Calculated properties

| compound | system | theory | remark | result |
|---|---|---|---|---|
| isolated neutral C–Mn diatomic system | lowest state found, E(AB) − E(A) − E(B) | scalar-relativistic Hartree-Fock | not checked against measurements | E_int at R = 0.1 Å 10773.2 eV; E_int at R = 0.125 Å 7528.6 eV; E_int at R = 0.15 Å 5507.0 eV; E_int at R = 0.2 Å 3177.1 eV; E_int at R = 0.25 Å 1963.2 eV; E_int at R = 0.3 Å 1287.0 eV |
| isolated neutral Zn–Sb diatomic system | lowest state found, E(AB) − E(A) − E(B) | scalar-relativistic r2SCAN | not checked against measurements | E_int at R = 2.2 Å 0.373 eV; E_int at R = 2.4 Å -0.130 eV; E_int at R = 2.6 Å -0.363 eV |
| isolated neutral Kr–Sr diatomic system | lowest state found, E(AB) − E(A) − E(B) | scalar-relativistic LDA | not checked against measurements | E_int at R = 0.7 Å 681.6 eV; E_int at R = 0.8 Å 428.6 eV; E_int at R = 0.9 Å 283.7 eV; E_int at R = 1 Å 193.0 eV; E_int at R = 1.1 Å 133.3 eV; E_int at R = 1.2 Å 93.62 eV |
| an isolated pair of neutral Ti and Cs atoms | lowest electronic state found, relative to the separate atoms | scalar-relativistic Hartree-Fock | not checked against measurements | E_int at R = 1.3 Å 63.25 eV; E_int at R = 1.4 Å 45.42 eV; E_int at R = 1.5 Å 33.19 eV; E_int at R = 1.6 Å 24.16 eV; E_int at R = 1.8 Å 13.02 eV; E_int at R = 2 Å 7.320 eV |